Calculations on a Pca2_1 HfO2 (011) slab in vacuum (8 cation layers) (P ∥ c, 3 × (O → 2 F) per face, 37 Å² cell) with LDA on r2SCAN+rVV10 geometries (remark: not checked against measurements; includes the effect of the field from its faces' net charge; the bare film is only metastable) yield a reaction energy relative to the bare film per O replaced by 2 F, consuming HF and releasing H2O (negative if favorable) of -2.134 eV.